Fe2Al in P-3m1
functional: DFT-LDA
net magnetization: 1.3 μ_B/atom

V5As3 in C2/c, Si substituting for As (next to 2 As and 8 V), 1 in 12
functional: SevenNet-0 (machine-learned potential)
substitution energy E_sub: -1.3 eV

chalcopyrite AGSe, Sn_{Se}, sublattice concentration 1/16
functional: HSE06 hybrid DFT
a-axis length: 6.032 angstrom
unit-cell edge length c: 11.20 angstrom
mean dopant-site bond length (CN = 4): 2.705 angstrom
ΔV/V (per-atom volumes): 1.264 %

MgCdSeTe in R3m, (11-20) face, 11.0 Å thick layer
functional: HSE06 hybrid DFT
electron affinity (EA): 3.5 eV

YPt2GaSi in P4/nmm
functional: BEEF-vdW
density of electronic states g(E) within roughly 0.2 eV on either side of the Fermi level: 0.518 states/eV per atom

In7HgP4As4 in P1, two solute atoms near each other
functional: HSE06 hybrid DFT
theoretical largest E_g near the Fermi energy: 0.430 eV
theoretical energy gap between occupied and unoccupied states: 0.000 eV

1T-tantalum ditelluride in P-3m1, 2D sheet, number of layers: 2
functional: rVV10
density of electronic states g(E) within roughly 0.2 eV on either side of the Fermi level: 0.648 states/eV per atom

Zr5TiC6 in C2/m, (100) surface, 20.8 Å film
functional: HISS
remark: doubtful
workfunction: 4.2 eV

CrB4 (chromium tetraboride) in Immm, O_{B}, sublattice concentration 1/24
functional: HSE06 hybrid DFT
remark: doubtful: it includes the strain energy of another functional's geometry
substitution energy E_sub: 1.9 eV

V-phase Sc2AlSi2, B_{i}^{0}, 30-atom supercell
functional: HSE06 hybrid DFT
density of electronic states g(E) within roughly 0.4 eV on either side of the Fermi level: 0.290 states/eV per atom

rock-salt indium arsenide in Fm-3m, Au_{i}^{0}, 32-atom supercell
functional: r2SCAN meta-GGA
density of electronic states g(E) within roughly 0.4 eV on either side of the Fermi level: 0.439 states/eV per atom

MnCoPtAl in F-43m
functional: DFT (PBEsol)
net magnetization: 1.2 μ_B/atom

CsRbMgFeH6 in P3m1
functional: r2SCAN meta-GGA
formation energy per atom: -0.3 eV/atom

Ba4Mg4PbGe3 in I4mm
functional: rSCAN
remark: doubtful: it includes the strain energy of another functional's geometry
formation energy per atom: -0.6 eV/atom

MgAgInSe3 in Cm
functional: PET-OMat-S (machine-learned potential)
mean atomic volume: 28 Å3/atom

HfTi2B4 in Immm, Nb substituting for Ti, 1 in 10
functional: optB88-vdW
density of electronic states g(E) within roughly 0.4 eV on either side of the Fermi level: 0.343 states/eV per atom

V5W3 in Cmmm
functional: r²SCAN+SOC
theoretical energy band gap: 0.0 eV

Ti3Ni in Pm-3n, Co_{Ni}, sublattice concentration 1/8
functional: HSE06 hybrid DFT
substitution energy E_sub: 0.9 eV

ilmenite-type ZnSnO3 in R-3, (10-11) surface, 8.7 Å film
functional: vdW-DF-C09
remark: doubtful: it includes the strain energy of another functional's geometry
specific surface energy: 2.1 J/m²

TiCoAgAl in P4mm
functional: r2SCAN meta-GGA
theoretical energy band gap: 0.0 eV

W2Ru3Pt in P1
functional: HSE06 hybrid DFT
mean atomic volume: 14 Å3/atom

CrTa2NbC4 in R3m, W_{Nb}, sublattice concentration 1/4
functional: HSE06 hybrid DFT
density of electronic states g(E) within roughly 0.4 eV on either side of the Fermi level: 0.234 states/eV per atom
spin polarisation of the electronic states near the Fermi level: -9.15 %
cell spin magnetic moment: 9.853 Bohr magnetons
maximum local spin moment: 2.545 Bohr magnetons

IrRh in P4/mmm, V_{Rh}^{0}, supercell size: 32 atoms, chemical potential limit: Ir-rich
functional: r2SCAN meta-GGA
defect formation enthalpy ΔH_f: 1.9 eV

RbMgCrBr6 in P312
functional: DFT (PBEsol)
bulk modulus K: 16 GPa